| Formula | Symmetry | System | Functional | Computed Eg [eV] |
|---|---|---|---|---|
| InAlPAs | Pmm2, #25 | shear strain of +3% between the [100] and [001] directions | PBE0 | 2.43 |